First-principles data

KVBr4Cl2 (space group No. 119) by SCAN (remark: doubtful: it includes the strain energy of another functional's geometry) → energy of mixing from KVCl6 and KVBr6 in the F-43m structure -7.030 meV/atom
KVBrCl5 (space group No. 44) by PBEsol (remark: doubtful: the cell and its end members may not have kept one structure) → energy of mixing from KVCl6 and KVBr6 in the F-43m structure -1.197 meV/atom